DFT results

Crystal, Symmetry, Case, Theory, Remark, Result
HfRuCoAl, "F-43m, cubic", same cell size and shape as HfRuIrAl, LAK, "doubtful: the cells may be in different spin or electronic states, so their differences needn't come from the stated change", density of states N(E) averaged over approximately EF ± 0.2 eV 0.148 states/eV per atom
Pd4InGaAl4, "C2/m, monoclinic", under uniaxial strain of -3% in the [001] direction, DFT-r2SCAN, -, density of states N(E) averaged over approximately EF ± 0.2 eV 0.236 states/eV per atom; E(ε) − E(0) 7.390 meV atom⁻¹; uniaxial normal stress (compression negative) -4.836 GPa
Mo3W, "Pm-3n, cubic", -, TM, -, density of states N(E) averaged over approximately EF ± 0.2 eV 0.524 states/eV per atom
Nb4MoC2N3, P-6m2, -, mBEEF, -, density of states N(E) averaged over approximately EF ± 0.2 eV 0.338 states/eV per atom
La2ZnGe, "Fm-3m, cubic", -, HISS+SOC, -, density of states N(E) averaged over approximately EF ± 0.2 eV 0.481 states/eV per atom; average band velocity magnitude at EF 5.259 10⁵ m/s
SrPtAuZn, "R3m, rhombohedral", -, DFT-r2SCAN, -, density of states N(E) averaged over approximately EF ± 0.2 eV 0.288 states/eV per atom; average band velocity magnitude at EF 7.238 10⁵ m/s
TiAlC2, "P4/mmm, tetragonal", -, revTPSS, -, density of states N(E) averaged over approximately EF ± 0.2 eV 0.520 states/eV per atom; average band velocity magnitude at EF 4.359 10⁵ m/s
MnIrCoGe, "F-43m, cubic", -, DFT-HSE06, -, density of states N(E) averaged over approximately EF ± 0.2 eV 0.242 states/eV per atom; electron spin polarization in an energy window around EF 41.21 %; Voigt–Reuss–Hill shear modulus 75.48 GPa; Hill Young's modulus EH 198.8 GPa; elastic tensor component C11 241.1 GPa; elastic tensor component C12 150.9 GPa
TaNbWMo3, "Pm, monoclinic", -, SG4, -, density of states N(E) averaged over approximately EF ± 0.2 eV 0.493 states/eV per atom
MgSn2, "R32, rhombohedral", same cell size and shape as MgIn2, DFT (LDA), doubtful, density of states N(E) averaged over approximately EF ± 0.2 eV 0.455 states/eV per atom
MnFe2, "Cmcm, orthorhombic", under biaxial strain of +1.2% in the (100) plane, mBEEF, -, density of states N(E) averaged over approximately EF ± 0.2 eV 1.190 states/eV per atom
LaFeSi3, "I4mm, tetragonal", -, DFT-HSE06, -, density of states N(E) averaged over approximately EF ± 0.2 eV 0.315 states/eV per atom; Voigt–Reuss–Hill shear modulus 76.10 GPa; Hill Young's modulus EH 189.2 GPa; elastic tensor component C11 217.5 GPa; elastic tensor component C12 71.57 GPa; elastic tensor component C13 76.10 GPa
Al2ScZn, F-43m, -, DFT (LDA), -, density of states N(E) averaged over approximately EF ± 0.2 eV 0.664 states/eV per atom
SnGe, "Pmna, orthorhombic", -, MS-B86bl, -, density of states N(E) averaged over approximately EF ± 0.2 eV 0.088 states/eV per atom
PdNiGeSi, "Pmn2_1, orthorhombic", -, DFT-PBEsol, doubtful, density of states N(E) averaged over approximately EF ± 0.2 eV 0.257 states/eV per atom
B2 RuAl, Pm-3m, +0.5% biaxial strain in the (110) plane, DFT-HSE06, -, density of states N(E) averaged over approximately EF ± 0.2 eV 0.637 states/eV per atom; average band velocity magnitude at EF 6.656 10⁵ m/s
CaLaPd2As2, "P-3m1, trigonal", "under uniaxial strain of +3.6% in the [11-20] direction, other dimensions fixed", DFT-r2SCAN, -, density of states N(E) averaged over approximately EF ± 0.2 eV 0.298 states/eV per atom; E(ε) − E(0) 13.79 meV atom⁻¹; uniaxial normal stress (compression negative) 5.518 GPa
TiTa2Nb3, P4/mmm, +3% uniaxial strain along [110], DFT-HSE06, -, density of states N(E) averaged over approximately EF ± 0.2 eV 1.391 states/eV per atom; E(ε) − E(0) 4.461 meV atom⁻¹; uniaxial normal stress (compression negative) 2.840 GPa
platinum, -, "under uniaxial strain of +3% in the [001] direction, other dimensions fixed", HISS, -, density of states N(E) averaged over approximately EF ± 0.2 eV 1.319 states/eV per atom; average band velocity magnitude at EF 5.198 10⁵ m/s; E(ε) − E(0) 10.39 meV atom⁻¹; uniaxial normal stress (compression negative) 8.081 GPa
Sc2SiTe, R-3m, "+2% biaxial strain in the (10-10) plane, other dimensions held", v2-sregTM, -, density of states N(E) averaged over approximately EF ± 0.2 eV 0.181 states/eV per atom; average band velocity magnitude at EF 5.153 10⁵ m/s
MgNb2Rh3, P4/mmm, -, WC, -, density of states N(E) averaged over approximately EF ± 0.2 eV 0.910 states/eV per atom
YNi2Ga2C, P4/mmm, -, vdW-DF-cx, -, density of states N(E) averaged over approximately EF ± 0.2 eV 0.447 states/eV per atom
Zr2CO, "R-3m, rhombohedral", -, AM05, -, density of states N(E) averaged over approximately EF ± 0.2 eV 0.293 states/eV per atom; average band velocity magnitude at EF 6.845 10⁵ m/s
full-Heusler VRu2Si, -, -, r2SCAN+SOC, not the ground state, density of states N(E) averaged over approximately EF ± 0.2 eV 0.551 states/eV per atom; maximum site-projected spin moment 1.048 Bohr magnetons; max. abs. orbital moment on a single atom 0.008 Bohr magnetons